{"compound": "CF3* on Rh(100)", "method": "rev-vdW-DF2", "remark": "this method missed its lab check", "reaction energy to form it from the gases HF, CH4 and H2 [eV]": 2.06}
{"compound": "OH-terminated anatase TiO2(001) (4.7 terminal OH nm⁻²)", "system": "C atom (in C9H24N3Ti; bonded to 3 H and N; one of 3 alike) of the adsorbed product of the step O-H* + Ti(NEtMe)4 → O-Ti(NEtMe)3* + HNEtMe, coverage 0.78 per nm²", "method": "PBEsol ΔSCF on r2SCAN+rVV10 geometries", "remark": "its lab check passed, but had no case like this; the real surface's full reconstruction is left out; the product may have lower forms", "C 1s binding energy (referenced to the vacuum level of the adsorbate-free surface, calibrated to one measured line) [eV]": 290.38}
{"compound": "a 4-atom Mo cluster on bare IrO2(110)", "system": "lowest form found, unreacted with the surface", "method": "DFT (PBEsol)", "remark": "the same calculation in r2SCAN+rVV10 missed its lab check; may include a change of the surface itself; rests on an intact structure that is metastable against reacting with the surface; the thin slab distorts", "island binding energy per atom with respect to well-separated adatoms (> 0 if bound) [eV]": 0.61, "dissociation energy for loss of one atom as an isolated adatom [eV]": 0.80, "energy per atom relative to the bulk metal [eV]": 0.86, "Eb/n relative to isolated gas-phase atoms (positive = bound) [eV]": 6.26, "reaction energy for dissociation into adsorbed fragments of 2 and 2 atoms [eV]": -0.11}
{"compound": "(101) surface of α-cristobalite SiO2 with 4.9 Q³ silanols per nm²", "system": "reaction O-Ga(NMe2)2* + H2O → O-Ga(NMe2)(OH)* + HNMe2 (co-reactant's ligand exchange; following O-H* + Ga(NMe2)3 → O-Ga(NMe2)2* + HNMe2; the grafted Ga is bonded to one O and one OH of the surface), 1.63 nm² cell", "method": "r2SCAN+rVV10", "TS bond length of the new Ga-O bond [angstrom]": 1.98, "TS bond length of the new H-O bond [angstrom]": 1.68, "TS bond length of the new H-N bond [angstrom]": 1.43, "transition-state O-H bond length, shorter of the two bonds broken [angstrom]": 1.00, "interatomic O-H distance at the TS for the longer of two bonds that break [angstrom]": 1.13, "TS bond length of the scissile Ga-N bond [angstrom]": 1.91}
{"compound": "tungsten hemicarbide", "space_group": "P-31m, No. 162", "system": "vacancy-mediated Os diffusion, on W's site, paired with a vacancy of W", "method": "DFT (r2SCAN)", "remark": "not checked against measurements", "solute–vacancy binding enthalpy at 0 K (positive when the pair is bound) [eV]": 0.44}
{"compound": "orthorhombic antipolar Hf0.75Zr0.25O2 (space group No. 61, Pbca) containing lanthanum on 12.5% of its cation sites and charge-balancing oxygen vacancies on 3.12% of its O sites", "system": "stress-free, one quasi-random Hf21Zr7La4O62 cell", "method": "HSE06 on r2SCAN+rVV10 geometries", "remark": "not checked against measurements", "calculated bandgap (counting any defect levels) [eV]": 5.5}
{"compound": "gas-phase protonolysis TS for Ga(C2H5)2I + HI → Ga(C2H5)I2 + C2H6", "system": "singlet path", "method": "ωB97X-D3(BJ)", "imaginary frequency magnitude [1/cm]": 910, "Ga–H bond length (additional bond between the reactants) [angstrom]": 1.89, "Mayer bond order of the additional Ga–H bond between the two reactants": 0.13, "Hirshfeld fragment charge (first reactant) [e]": 0.00}
{"compound": "bare W(110)", "system": "surface W atom (bonded to 10 W, and to 2 C of the adsorbate; 0.1 Å above the adsorbate-free surface's top heavy atom; one of 2 alike) beside intact adsorbed benzotriazole, coverage 0.88 per nm²", "method": "r2SCAN+rVV10", "shortest W–W bond length [angstrom]": 2.74, "longest W–W bond [angstrom]": 3.20, "shortest surface–adsorbate W–C distance [angstrom]": 2.23, "longest W–C bond length to the adsorbate [angstrom]": 2.62}
{"compound": "hafnium dioxide", "space_group": "Pca21, No. 29", "system": "In substitutional on Hf, net spin 0 μB at charge -1 and 1 μB at charge -2", "method": "DD-r2SCAN", "remark": "one charge is never the lowest (negative U); such values missed their lab check", "Franck–Condon energy EFC in final charge state -1, from the ground-state geometry of initial charge state -2 [eV]": 1.36, "Huang-Rhys parameter for charge state -1, from the relaxed geometry of charge state -2": 28, "effective phonon energy ħΩ in charge state -1, along the -1/-2 configuration coordinate [meV]": 43, "effective phonon energy ħΩ in charge state -2, along the -1/-2 configuration coordinate [meV]": 32, "free-to-bound emission linewidth at 0 K (hole capture in charge state -2) [eV]": 0.61}
{"compound": "Ir(cyclo[CCH2CH2CHCHCH2CH2CH])(MeCp) adsorbed on Ir(100)", "method": "rev-vdW-DF2", "remark": "an adsorbate's ring lies on the surface, and has nearly left its metal", "net Bader charge of the adsorbate [e]": 0.00, "work function shift on adsorption at 1 adsorbate per 1.86 nm² [eV]": -1.28, "top harmonic vibrational frequency of the adsorbed species [1/cm]": 3034}
{"compound": "amorphous GaZnO_x (Ga/Zn = 1/2)", "system": "O atom (bonded to 4 Zn; 2.69 Å from the defect) at interstitial H (charge -1; as a hydroxyl; nearest metals Zn at 2.4 Å, Zn at 2.5 Å, Zn at 2.6 Å, Zn at 2.6 Å and Ga at 3.2 Å)", "method": "DFT (r2SCAN)", "remark": "such values missed their lab check; a learned potential made the glass; metals trap two of the electrons, and in HSE06 such forms are almost never as stable as charge +1; includes a lasting rearrangement of the glass; the sign means little, as η is near 1", "NQCC C_Q for ¹⁷O [MHz]": 2.85, "asymmetry parameter η of the electric field gradient tensor": 0.99}
{"compound": "amorphous mixed oxide of indium, gallium and zinc in the atomic proportions 3:1:1", "system": "O atom (bonded to 3 In; 3.73 Å from the defect) at interstitial H (charge +1; as a hydroxyl; nearest metals In at 2.6 Å, Ga at 2.7 Å, In at 2.7 Å, In at 2.9 Å and In at 3.0 Å)", "method": "LAK on r2SCAN geometries", "remark": "such values missed their lab check; a learned potential made the glass", "NQCC C_Q for ¹⁷O [MHz]": -3.46}
{"compound": "H/Si(110) at a coverage of one H on every top-layer Si atom", "system": "etch step (*Si)(*SiH)Si(OH)2 + HF(g) → (*SiH)SiF(OH)2 + *SiH (HF breaking the Si-Si back bond; once the site has reacted with 1 H2O), 1.25 nm² cell", "method": "HSE06-D3(BJ)//r2SCAN+rVV10", "remark": "r2SCAN+rVV10 missed its lab check on barriers", "energy barrier from the adsorbed reactants to the transition state [eV]": 1.63, "saddle-point energy relative to the separated-reactant asymptote [eV]": 1.10, "reverse activation barrier [eV]": 2.90}
{"compound": "germanium", "system": "substitutional Bi dopant complexed with a substitutional B dopant, in its lowest form at each charge", "method": "hybrid DFT (HSE06)", "relaxation volume of the defect with charge 0 [Å^3]": -6.6, "strain derivative of the formation energy in charge state 0 under tensile biaxial strain in the (001) plane [meV/%]": 39, "dE_f/dε for uniaxial stress ∥ [110] (ε > 0 in tension, q = 0, min. over orientations) [meV/%]": 12, "dE_f/dε for uniaxial stress ∥ [110] (ε > 0 in tension, q = 0, max. over orientations) [meV/%]": 26}
{"compound": "the reaction CH3CH2I* → C2H5* + I* on Ru(0001) precovered with 1.3 dmbd per nm²", "system": "1.59 nm² cell, dmbd: 2,3-dimethylbutadiene", "method": "r2SCAN+rVV10//rev-vdW-DF2", "remark": "the same calculation in rev-vdW-DF2 missed its lab check on clean surfaces' barriers; the clean surface's cell may differ in width; further bonds break past the saddle", "coverage-induced shift of the transition-state energy from its clean-surface value, both relative to the gas phase [eV]": 0.24}
{"compound": "reaction Ta(CH3O)N* + H* → TaN* + CH3OH* on N-terminated ε-TaN(10-11)", "method": "optB88-vdW//rev-vdW-DF2", "remark": "the same calculation in rev-vdW-DF2 missed its lab check; a much lower path may exist", "Ea relative to separately adsorbed reactants [eV]": 3.02}